Computed values

[r2SCAN] CaB3O4(OH)3 in P21/c, (011) surface: specific surface energy = 0.70 J/m²
[r2SCAN] Mn3InAl5 in P4/nmm: average volume per atom = 15.3 Å³/atom
[r2SCAN] Sr5As2S2 in Cmcm: ΔH_f = -1.75 eV per atom
[r2SCAN+rVV10] Zn3TeSe2O4 in P1: density = 5.29 g/cm³, ΔE vs. competing phases = 57 meV per atom, cohesion energy = 3.56 eV per atom
[HSE06] Ag2ZnIn in Pmmn: Heyd–Scuseria–Ernzerhof (HSE06) bulk modulus B = 77 GPa, modulus of rigidity from HSE06 = 30 GPa, E (HSE06) = 79 GPa
[r2SCAN] YNb3Fe8 in P3m1: density = 7.80 g/cm³, ΔE vs. competing phases = 49 meV per atom, cohesion energy = 5.04 eV per atom, electronic density of states at the Fermi level N(E_F) = 0.77 per eV per atom
[r2SCAN+U] Y3NiO6 in P21/c: ΔH_f = -3.11 eV per atom
[PBEsol] Bi3RhZrIr3O14 in R-3m, (11-20) surface: specific surface energy = 1.13 J/m²